Calculated properties

We ran r2SCAN with HSE06 band edges on P on Nb's site in ferroelectric LiNbO3 (R3c) (remark: the host's gap is unsure; the carriers probably lie mostly on the host's atoms) and found that its (+2/+4) CTL above the VBM is 1.61 eV, its (+2/+4) CTL below the CBM is 3.42 eV, its (0/+2) CTL above the VBM is 1.75 eV and its (0/+2) CTL below the CBM is 3.28 eV.

We ran PBE0-D3(BJ) on the gas-phase reaction Ga(tBu)3 → Ga(tBu)2 + tBu (remark: not checked against measurements) and found that its enthalpy of bond dissociation at 298 K is 230.9 kJ/mol and its reaction entropy change at 298 K, 1 bar is 222 J/(mol K).

When vacancy-assisted Sn migration in cubic CoSi2 (Fm-3m, #225) (substitutional on the Si site, paired with V_Si) is calculated with DFT-r2SCAN (remark: not checked against measurements; a structure wasn't relaxed in its final electronic state; the host rearranges differently round the pair and the lone vacancy), the solute–vacancy binding energy (positive = attractive) is 0.26 eV.

When the gas-phase dissociative ionization e⁻ + SiH2(nBu) → SiH2 + nBu⁺ (rearranged) + 2 e⁻ is calculated with r2SCAN-D4//ωB97X-D3(BJ) (remark: not checked against measurements), the thermodynamic energy threshold E_thr at 0 K is 9.84 eV.